DFT results

[r2SCAN+rVV10] SrTiTeO6 in P312: E_f = -2.5 eV per atom
[DFT (r2SCAN)] ScNiAl2 in Cmcm: E_f = -0.7 eV per atom
[r2SCAN+rVV10] BeZr6I12 in R-3: E_f = -1.1 eV per atom
[DFT (PBE)] Co2P in Fm-3m: E_f = -0.6 eV per atom; vs experimental value: Co2P (Pnma): formation enthalpy = -45 kcal/mol (298 K)
[r2SCAN+rVV10] CaAu2 in Imma: E_f = -0.7 eV per atom
[HSE06+D3] LuOI in P4/nmm: E_f = -2.9 eV per atom
[DFT (r2SCAN)] LiScSb in F-43m: E_f = -0.6 eV per atom
[DFT (r2SCAN)] PdInSn in F-43m: E_f = -0.4 eV per atom
[DFT (r2SCAN)] LiPbP3O9 in P-1: E_f = -2.3 eV per atom
[DFT (r2SCAN)] Ti3Ta2Ag2C3 in R3m: E_f = -0.6 eV per atom
[DFT (r2SCAN)] TmZnIn in P63mc: E_f = -0.6 eV per atom
[DFT (r2SCAN)] YPtIn in P-62m: E_f = -1.1 eV per atom
[r2SCAN+rVV10] Li2BaPbS4 in I-42m: E_f = -1.3 eV per atom
[DFT (r2SCAN)] Ni4ZnSb2 in R3m: E_f = -0.1 eV per atom
[r2SCAN+rVV10] Tl2CdO2Cl4 in C2/m: E_f = -1.1 eV per atom
[r2SCAN+rVV10] Pb2Ti7SnO20 in Cmm2: E_f = -2.7 eV per atom